Computed values

When antipolar orthorhombic (Pbca) Hf0.5Zr0.5O2 with Al on 6.25% of the cation sites and compensating vacancies on 1.56% of the O sites (clamped to the polar phase's (111) plane at -1% biaxial strain, in its own lowest orientation, one quasi-random Hf15Zr15Al2O63 cell) is calculated with DFT (PBEsol) (remark: not checked against measurements), the shortest axis of the pseudocubic unit cell is 4.972 angstrom, the intermediate pseudocubic lattice parameter is 5.031 angstrom and the longest pseudocubic axis is 5.192 angstrom.
When tetragonal (P42/nmc) HfO2 with Ce on 12.5% of the cation sites (clamped to the polar phase's (111) plane at +2% biaxial strain, in its own lowest orientation, one quasi-random Hf28Ce4O64 cell) is calculated with r2SCAN meta-GGA (remark: not checked against measurements; the tetragonal cell is distorted, and is tetragonal only on average), the shortest axis of the pseudocubic unit cell is 5.134 angstrom, the intermediate pseudocubic lattice parameter is 5.164 angstrom and the longest pseudocubic axis is 5.270 angstrom.
When antipolar orthorhombic (Pbca) HfO2 with Ca on 3.12% of the cation sites and compensating vacancies on 1.56% of the O sites (clamped to the polar phase's (111) plane at -1% biaxial strain, in its own lowest orientation, one quasi-random Hf31CaO63 cell) is calculated with DFT (PBEsol) (remark: not checked against measurements), the shortest axis of the pseudocubic unit cell is 4.986 angstrom, the intermediate pseudocubic lattice parameter is 5.049 angstrom and the longest pseudocubic axis is 5.210 angstrom.
We ran r²SCAN+rVV10 on (Gd, Nb) co-doped monoclinic HfO2 (P21/c) with 12.5% Gd and 12.5% Nb on the cation sites (stress-free, one quasi-random Hf24Gd4Nb4O64 cell) (remark: not checked against measurements) and found that its shortest axis of the pseudocubic unit cell is 5.114 angstrom, its intermediate pseudocubic lattice parameter is 5.228 angstrom and its longest pseudocubic axis is 5.269 angstrom.
We ran r2SCAN meta-GGA on non-polar orthorhombic (Pbcn) HfO2 with Zr on 25% of the cation sites, with the dopants filling adjacent cation planes in turn, normal to the polar phase's c axis (stress-free, Hf24Zr8O64 cell) and found that its shortest axis of the pseudocubic unit cell is 4.925 angstrom, its intermediate pseudocubic lattice parameter is 5.226 angstrom and its longest pseudocubic axis is 5.737 angstrom.
When tetragonal (P42/nmc) Hf0.5Zr0.5O2 co-doped with 6.25 at.% Y and 6.25 at.% Ta (cation basis) (clamped to the polar phase's (001) plane at 0% biaxial strain, in its own lowest orientation, one quasi-random Hf14Zr14Y2Ta2O64 cell) is calculated with r2SCAN meta-GGA (remark: not checked against measurements; the tetragonal cell is distorted, and is tetragonal only on average), the shortest axis of the pseudocubic unit cell is 5.061 angstrom, the intermediate pseudocubic lattice parameter is 5.098 angstrom and the longest pseudocubic axis is 5.273 angstrom.
We ran r²SCAN+rVV10 on the tetragonal polymorph of ZrO2 (P42/nmc) with silicon replacing 6.25% of the host cations (clamped to the polar phase's (001) plane at +2% biaxial strain, in its own lowest orientation, one quasi-random Zr30Si2O64 cell) (remark: not checked against measurements; the tetragonal cell is distorted, and is tetragonal only on average) and found that its shortest axis of the pseudocubic unit cell is 5.014 angstrom, its intermediate pseudocubic lattice parameter is 5.150 angstrom and its longest pseudocubic axis is 5.412 angstrom.
When tetragonal P42/nmc Hf0.5Zr0.5O2 co-doped with V on 6.25% of cation sites and N on 3.12% of anion sites (stress-free, one quasi-random Hf15Zr15V2O62N2 cell) is calculated with r2SCAN meta-GGA (remark: not checked against measurements), the shortest axis of the pseudocubic unit cell is 5.068 angstrom, the intermediate pseudocubic lattice parameter is 5.076 angstrom and the longest pseudocubic axis is 5.245 angstrom.
When Ti-substituted HfO2 (monoclinic, P21/c) with a Ti cation fraction of 6.25% (clamped to the polar phase's (111) plane at -1% biaxial strain, in its own lowest orientation, one quasi-random Hf30Ti2O64 cell) is calculated with r2SCAN meta-GGA (remark: not checked against measurements; the monoclinic phase is strongly distorted), the shortest axis of the pseudocubic unit cell is 5.032 angstrom, the intermediate pseudocubic lattice parameter is 5.147 angstrom and the longest pseudocubic axis is 5.372 angstrom.
We ran r2SCAN meta-GGA on antipolar orthorhombic (Pbca) HfO2 with Zr on 50% of the cation sites, with the dopants filling adjacent cation planes in turn, normal to the polar phase's c axis (stress-free, Hf16Zr16O64 cell) and found that its shortest axis of the pseudocubic unit cell is 5.025 angstrom, its intermediate pseudocubic lattice parameter is 5.080 angstrom and its longest pseudocubic axis is 5.249 angstrom.
We ran DFT (PBEsol) on tetragonal (P42/nmc) ZrO2 with Ca on 3.12% of the cation sites and compensating vacancies on 1.56% of the O sites (clamped to the polar phase's (001) plane at -3% biaxial strain, in its own lowest orientation, one quasi-random Zr31CaO63 cell) (remark: not checked against measurements) and found that its shortest axis of the pseudocubic unit cell is 4.903 angstrom, its intermediate pseudocubic lattice parameter is 5.101 angstrom and its longest pseudocubic axis is 5.215 angstrom.
When tetragonal (P42/nmc) HfO2 co-doped with Gd on 12.5% and Ti on 6.25% of the cation sites, with compensating vacancies on 3.12% of the O sites (stress-free, one quasi-random Hf26Gd4Ti2O62 cell) is calculated with DFT (PBEsol) (remark: not checked against measurements; the tetragonal cell is distorted, and is tetragonal only on average; nearer to cubic than to tetragonal), the shortest axis of the pseudocubic unit cell is 5.101 angstrom, the intermediate pseudocubic lattice parameter is 5.110 angstrom and the longest pseudocubic axis is 5.126 angstrom.
We ran DFT (PBEsol) on Sn-doped m-Hf0.5Zr0.5O2 (space group P21/c), 6.25 cat.% Sn, with uncompensated O vacancies at 3.12% of O sites (stress-free, one quasi-random Hf15Zr15Sn2O62 cell) (remark: not checked against measurements) and found that its shortest axis of the pseudocubic unit cell is 5.089 angstrom, its intermediate pseudocubic lattice parameter is 5.191 angstrom and its longest pseudocubic axis is 5.289 angstrom.
We ran r2SCAN meta-GGA on antipolar o-HfO2 (Pbca) with 3.12% Mg cation substitution compensated by 1.56% vacancies on the O sublattice (clamped to the polar phase's (001) plane at +3% biaxial strain, in its own lowest orientation, one quasi-random Hf31MgO63 cell) (remark: not checked against measurements) and found that its shortest axis of the pseudocubic unit cell is 4.898 angstrom, its intermediate pseudocubic lattice parameter is 5.178 angstrom and its longest pseudocubic axis is 5.396 angstrom.
When tetragonal (P42/nmc) Hf0.5Zr0.5O2 with Ca on 6.25% of the cation sites and compensating vacancies on 3.12% of the O sites (clamped to the polar phase's (001) plane at 0% biaxial strain, in its own lowest orientation, one quasi-random Hf15Zr15Ca2O62 cell) is calculated with DFT (PBEsol) (remark: not checked against measurements; the tetragonal cell is distorted, and is tetragonal only on average), the shortest axis of the pseudocubic unit cell is 5.039 angstrom, the intermediate pseudocubic lattice parameter is 5.081 angstrom and the longest pseudocubic axis is 5.249 angstrom.
When tetragonal P42/nmc Hf0.5Zr0.5O2 co-doped with Gd on 6.25% of cation sites and F on 3.12% of anion sites (stress-free, one quasi-random Hf15Zr15Gd2O62F2 cell) is calculated with DFT (PBEsol) (remark: not checked against measurements), the shortest axis of the pseudocubic unit cell is 5.083 angstrom, the intermediate pseudocubic lattice parameter is 5.094 angstrom and the longest pseudocubic axis is 5.190 angstrom.
When Ge-doped m-Hf0.5Zr0.5O2 (space group P21/c), 3.12 cat.% Ge, with uncompensated O vacancies at 3.12% of O sites (stress-free, one quasi-random Zr16Hf15GeO62 cell) is calculated with r²SCAN+rVV10 (remark: not checked against measurements), the shortest axis of the pseudocubic unit cell is 5.116 angstrom, the intermediate pseudocubic lattice parameter is 5.187 angstrom and the longest pseudocubic axis is 5.304 angstrom.
When monoclinic (P21/c) ZrO2 with Sc on 6.25% of the cation sites and compensating vacancies on 1.56% of the O sites (clamped to the polar phase's (111) plane at +2% biaxial strain, in its own lowest orientation, one quasi-random Zr30Sc2O63 cell) is calculated with DFT-LDA (remark: not checked against measurements), the shortest axis of the pseudocubic unit cell is 4.928 angstrom, the intermediate pseudocubic lattice parameter is 5.070 angstrom and the longest pseudocubic axis is 5.295 angstrom.
When charge-compensated Be-doped tetragonal HfO2 (P42/nmc) with Be on 3.12% of cation sites and vacancies on 1.56% of O sites (clamped to the polar phase's (111) plane at 0% biaxial strain, in its own lowest orientation, one quasi-random Hf31BeO63 cell) is calculated with r²SCAN+rVV10 (remark: not checked against measurements; the tetragonal cell is distorted, and is tetragonal only on average), the shortest axis of the pseudocubic unit cell is 5.055 angstrom, the intermediate pseudocubic lattice parameter is 5.068 angstrom and the longest pseudocubic axis is 5.173 angstrom.
When tetragonal P42/nmc ZrO2 co-doped with La on 6.25% of cation sites and H on 3.12% of anion sites (stress-free, one quasi-random Zr30La2O62H2 cell) is calculated with r2SCAN meta-GGA (remark: not checked against measurements), the shortest axis of the pseudocubic unit cell is 5.124 angstrom, the intermediate pseudocubic lattice parameter is 5.136 angstrom and the longest pseudocubic axis is 5.251 angstrom.
We ran r²SCAN+rVV10 on (Sr, Mo) co-doped monoclinic ZrO2 (P21/c) with 3.12% Sr and 3.12% Mo on the cation sites (stress-free, one quasi-random Zr30SrMoO64 cell) (remark: not checked against measurements) and found that its shortest axis of the pseudocubic unit cell is 5.136 angstrom, its intermediate pseudocubic lattice parameter is 5.245 angstrom and its longest pseudocubic axis is 5.280 angstrom.
When antipolar o-Hf0.5Zr0.5O2 (Pbca) with 18.8% Sc cation substitution compensated by 4.69% vacancies on the O sublattice (stress-free, one quasi-random Hf13Zr13Sc6O61 cell) is calculated with r2SCAN meta-GGA (remark: not checked against measurements), the shortest axis of the pseudocubic unit cell is 5.059 angstrom, the intermediate pseudocubic lattice parameter is 5.098 angstrom and the longest pseudocubic axis is 5.175 angstrom.
When non-polar orthorhombic HfO2 (space group Pbcn) doped with 6.25 cat.% Al and charge-balanced by oxygen vacancies on 1.56% of oxygen sites (clamped to the polar phase's (001) plane at -3% biaxial strain, in its own lowest orientation, one quasi-random Hf30Al2O63 cell) is calculated with r²SCAN+rVV10 (remark: not checked against measurements), the shortest axis of the pseudocubic unit cell is 4.848 angstrom, the intermediate pseudocubic lattice parameter is 5.066 angstrom and the longest pseudocubic axis is 5.736 angstrom.
When P42/nmc Hf0.5Zr0.5O2 containing 6.25 cation% Y, compensating O vacancies on 1.56% and further uncompensated O vacancies on 3.12% of the O sites (stress-free, one quasi-random Hf15Zr15Y2O61 cell) is calculated with HSE06 hybrid DFT (remark: not checked against measurements), the shortest axis of the pseudocubic unit cell is 5.082 angstrom, the intermediate pseudocubic lattice parameter is 5.084 angstrom and the longest pseudocubic axis is 5.167 angstrom.